When the neutral Si vacancy in tetragonal SiC (No. 119) ((001) biaxial strain ε = +1%, 32-atom cell, Si-rich limit) is calculated with GGA-PBE, the energy of formation is 7.6 eV.